Within DFT-HSE06, As2 Cr3 O2 Sr2 in I-4m2 (P = 12 GPa) is found to have a theoretical bandgap energy of 0.00 eV.